First-principles data

We ran r2SCAN + SOC on Fe₂NiRh in Cmmm, #65 and found that its magnetocrystalline anisotropy energy per unit volume is 0.043 MJ/m³ and its magnetocrystalline energy is 0.0045 meV per magnetic atom.
We ran HSE06 + SOC on negative charge carriers (e⁻) in Mg₄Te₃S in Pmn2₁, #31 and found that its maximum PF/τ at room temperature with a Seebeck coefficient of at least 100 μV/K in magnitude is 1.8 ×10¹⁰ W/(m K² s).
We ran HSE06 on a C substitutional on O adjacent to a Ba substitutional on Hf in monoclinic HfO₂ (remark: Ba_Hf–C_O(-1) is lower with its parts further apart) and found that its complex binding energy (Ba(Hf)⁻² + C(O)⁺¹ ⇌ (Ba(Hf)-C(O))⁻¹, energy released on pairing) is 1.95 eV.
When CoPtAl₂ in P4/mmm, #123 is calculated with r²SCAN, the η of the EFG at Co is 0.00, the EFG tensor eigenvalue Vzz for Pt is -9.93 ×10²¹ V/m² and the η of the EFG at Pt is 0.00.
We ran r²SCAN on Gd₂YNiPt₂Sn₃ in Amm2, #38 and found that its EFG tensor eigenvalue Vzz for Pt is 30.4 ×10²¹ V/m² and its η of the EFG at Pt is 0.02.
We ran r²SCAN on the 193Ir Mössbauer spectrum of BaCoIrO6 in P312 and found that its QS(Ir) is -6.17 mm/s, its EFG tensor eigenvalue Vzz for Ir is -40.0 ×10²¹ V/m² and its η of the EFG at Ir is 0.06.
We ran r2SCAN + SOC on BaCuVS₃ in Cmcm, #63 and found that its magnetocrystalline anisotropy energy per unit volume is 0.027 MJ/m³ and its magnetocrystalline energy is 0.020 meV per magnetic atom.
When Hf₂CrCo₃ in R3̄m, #166 is calculated with r2SCAN + SOC, the m_orb(Hf) for M ∥ c is -0.038 Bohr magnetons and the orbital magnetic moment of hafnium with spins along the a axis is -0.026 Bohr magnetons.
When Fe₁₄ZnGe in Cmmm, #65 is calculated with r2SCAN + SOC, the magnetocrystalline anisotropy energy per unit volume is 0.098 MJ/m³, the magnetocrystalline energy is 0.0083 meV per magnetic atom, the anisotropy field is 0.11 T, the magnetic hardness parameter κ is 0.16 and the theoretical limit of the magnetic energy product (BH)_max is 186 kJ/m³.
When a Ho substitutional on La in double perovskite La₂ZnTiO₆ is calculated with r2SCAN with HSE06 band edges (remark: 4f levels left out), the ε(+2/0) − Ev is 0.45 eV.
We ran HSE06 + SOC on holes in BaAuSe3 in P21/m and found that its thermopower at 600 K for a doping level of 1e+18 cm⁻³ is 0 uV/K.
We ran r²SCAN on the 193Ir Mössbauer spectrum of BaTiIr in P4/nmm, #129 and found that its QS(Ir) is 0.32 mm/s, its EFG tensor eigenvalue Vzz for Ir is 2.09 ×10²¹ V/m² and its η of the EFG at Ir is 0.00.
We ran r²SCAN on Hf₂Au₂In in P4₂/mnm, #136 and found that its EFG tensor eigenvalue Vzz for Au is 13.8 ×10²¹ V/m², its η of the EFG at Au is 0.59, its Au NQCC (absolute value) is 182 MHz and its highest nuclear quadrupole resonance frequency of gold is 96.4 MHz.
We ran r2SCAN with HSE06 band edges on a Cr substitutional on Ga in Ga₂O₃ in Pbcn, #60 (in the growth that favours it most) and found that its formation energy E_f of the defect with charge +2 for a Fermi level at the top of the valence band is -3.02 eV, its formation energy E_f of the defect with charge +1 for a Fermi level at the top of the valence band is -1.74 eV and its formation energy E_f of the defect with charge 0 for a Fermi level at the top of the valence band is 0.17 eV.
We ran r2SCAN with HSE06 band edges on a Co substitutional on Te in Bi₃(TeO₆)(BO₃) in P6₃, #173 (in the growth that favours it most) (remark: further charges may be stable) and found that its formation energy E_f of the defect with charge -3 for a Fermi level at the top of the valence band is 7.37 eV and its formation energy E_f of the defect with charge -4 for a Fermi level at the top of the valence band is 10.64 eV.
When FrCuUSe₃ in Cmcm, #63 is calculated with r2SCAN+rVV10, the theoretical fundamental gap including spin–orbit effects is 0.32 eV.